Calculated properties

We ran r²SCAN ΔSCF on a Zr atom (bonded to 5 O at 2.03 to 2.33 Å and 1 H at 2.11 Å; bonded to the added H; 3.0 Å into the orthorhombic Hf0.5Zr0.5O2 from the electrode's outer plane that the polarization points away from) at interstitial H (1.5 Å into the orthorhombic Hf0.5Zr0.5O2 from the electrode's outer plane that the polarization points away from) in a stack of orthorhombic Hf0.5Zr0.5O2 between W(001) electrodes (remark: atoms' shifts narrowly missed their lab check; one small model of the interface; without the defect, a final state screened by an electron from the metal, up to 1 eV under the poorly screened one; a final state screened by an electron from the metal, up to 1 eV under the poorly screened one) and found that its ΔE_B(Zr 3d) relative to the same atom in the defect-free system is 0.13 eV.
When diffusion of the F interstitial or interstitialcy along the (11-21) twin boundary in WC-type TaN is calculated with RPBE (remark: not checked against measurements), the defect formation energy at the boundary minus that of the same defect in bulk TaN is -1.35 eV.
When the aqueous Si(SiH3)3–Cl + H3O⁺ acid hydrolysis reaction (Si–Cl cleavage, cluster model of Si following a halogen etch) (4 additional explicit water molecules, 1 M etchant, associative mechanism) is calculated with r²SCAN-D4/SMD//B3LYP-D4 (remark: this method missed its lab check; probably too high, as the hydronium must stay beside the bond), the relative Gibbs energy of the pre-reactive complex (25 °C, separated reactants as zero) is 33.5 kJ mol⁻¹, the Gibbs energy of the addition intermediate at 25 °C measured from the isolated reactants is 49.4 kJ mol⁻¹, the G_rel of the second TS (Si–Cl bond rupture with 2 H transfers, 25 °C, isolated reactants = 0) is 49.0 kJ mol⁻¹ and the relative Gibbs energy of the post-reaction complex (25 °C, separated reactants as zero) is 37.6 kJ mol⁻¹.
When a surface Mo atom (bonded to 2 O and 10 Mo, and to Cl of the adsorbate; 1.1 Å below the adsorbate-free surface's top heavy atom; one of 2 alike) beside reacted WCl5 (split into Cl4W (on Mo and O) and Cl (on Mo)) on p(2×1)-O/Mo(110) (0.5 ML, threefold hollow) (coverage = 0.89/nm2) is calculated with r²SCAN ΔSCF on r²SCAN+rVV10 geometries (remark: its lab check passed, but had no case like this; other products may be lower), the Mo 3d5/2 core-level binding energy relative to E_F (calibrated against one experimental peak) is 228.30 eV, the Mo 3d5/2 binding energy shift relative to the substrate peak is 0.40 eV, the initial-state part of BE(Mo 3d5/2) − BE(substrate Mo 3d5/2) is 0.47 eV and the final-state contribution to the Mo 3d5/2 core-level shift relative to the substrate peak is -0.07 eV.
When a Hf atom (bonded to 7 O at 1.98 to 2.31 Å; bonded to the added O; 2.7 Å into the monoclinic HfO2(010) from the electrode's outer plane) at interstitial O (1.5 Å outside the electrode's outer plane) in a stack of Mo(110)/m-HfO2(010)/Mo(110) MIM structure with 5.6 added oxygen atoms per nm² is calculated with PBEsol ΔSCF on r²SCAN geometries (remark: atoms' shifts narrowly missed their lab check; one small model of the interface; a final state screened by an electron from the metal, up to 1 eV under the poorly screened one; the shift's zero is unsure by a few tenths of an eV; the frozen core made Hf's shifts 21% too large in test molecules), the hafnium 4f core-electron binding energy relative to its average between 3 and 5.5 Å from the metal in defect-free monoclinic HfO2(010) is -0.65 eV, the frozen-orbital (initial-state) contribution to the Hf 4f BE shift relative to the mean line of defect-free monoclinic HfO2(010) at 3–5.5 Å from the metal is -0.38 eV and the final-state part of the Hf 4f CLS vs. the mean line in pristine m-HfO2(010) at 3–5.5 Å from the metal is -0.27 eV.
We ran r²SCAN+rVV10 on O2 adsorbate on a clean InAs(110) substrate (non-dissociative adsorption, θ = 0.64 nm⁻²) (remark: this method missed its lab check; a bond of the surface opens) and found that its E_ad (negative values indicate attraction to the surface) is -0.85 eV.
When Ga diffusing by the vacancy mechanism in cubic intermetallic ScAl (space group Pm-3m) (Al-site substitutional–vacancy pair, vacancy also on the Al site) is calculated with RPBE on r²SCAN geometries (remark: not checked against measurements), the vacancy–solute binding energy, positive for attraction is 0.07 eV.
We ran r²SCAN on HSE06 geometries on the (Zn_Ga + V_Ga) complex in gallium nitride GaN (charge -1, spin 3/2, about C1 symmetry, nucleus: N with 3 Ga at 1.93 Å, 3.6 Å from the atom with the most spin) and found that its e²Qq/h (¹⁴N) is 3.62 MHz and its Voronoi atomic spin population ρ is 0.779 electrons.
When the reaction AlMe3 → AlMe2* + Me* (dissociative adsorption) on bare Al(111) facet (1.10 nm² slab cell) is calculated with r²SCAN+rVV10 (remark: this method missed its lab check on barriers), the activation energy from the adsorbed state is 0.24 eV, the transition-state energy relative to the separated reactants is -0.44 eV, the E_a,rev is 0.04 eV and the overall energy barrier (largest rise from any state to a later one) is 0.24 eV.
We ran r²SCAN+rVV10 on the reaction (O)2AlMe* + H2O → (O)2Al(OH)* + CH4 (co-reactant's ligand exchange; following O-H* + AlMe3 → O-AlMe2* + CH4 and then O-H* + O-AlMe2* → (O)2AlMe* + CH4; the grafted Al is bonded to two O and one OH of the surface) on hydroxylated α-Al2O3 substrate, (0001) face, bridging OH site density 15.3 nm⁻² (1.37 nm² slab cell) (remark: not checked against measurements) and found that its adsorption energy prior to reaction, negative for binding is -0.70 eV, its net reaction energy including product desorption, from separated reactants to separated products is -1.56 eV, its energy of reaction from isolated reactants to adsorbed products, before any product desorbs is -1.75 eV and its desorption energy of the gaseous product is 0.19 eV.
We ran PBE0-D3(BJ)/SMD//B3LYP-D4 on the H3PO4-aided water scission of the Si-O bond in Si(OH)F2-OH, in the aqueous phase (3 additional explicit water molecules, 1 M etchant, associative mechanism) (remark: this method missed its lab check) and found that its first transition-state free energy referenced to the reactants at infinite separation (silicon–oxygen bond formation, 25 °C) is 37.3 kJ mol⁻¹, its relative free energy ΔG of the adduct IM1 at 25 °C (separated reactants taken as zero) is 32.9 kJ mol⁻¹, its TS2 free energy referenced to the free reactants (H-transfer step, T = 25 °C) is 31.6 kJ mol⁻¹, its Gibbs free energy change for forming the third intermediate (adduct) from the isolated reactants at 25 °C is 24.1 kJ mol⁻¹, its G(TS4) − G(separated reactants) for Si-O cleavage at 25 °C is 29.9 kJ mol⁻¹ and its relative Gibbs energy of the post-reaction complex (25 °C, separated reactants as zero) is 3.3 kJ mol⁻¹.
We ran ωB97X-D3(BJ) on the BBr3 + PH3 → BBr2PH2 + HBr TS (protolysis, gas phase) (singlet reaction channel) and found that its absolute value of the imaginary frequency is 985 cm-1, its length of the additional Br-P bond between the two reactants is 3.00 Å, its MBO of the extra Br–P bond between the two reactants is 0.13 and its Hirshfeld charge of the first reactant fragment is -0.22 e.